DFT results

When Al2YCu3O6 (No. 12) is calculated with MACE-MPA-0 (machine-learned potential) (remark: doubtful: the cell and its end members may not have kept one structure), the enthalpy of mixing ΔH_mix from the R-3m end members CuAlO2 and CuYO2 is 67.46 meV per atom.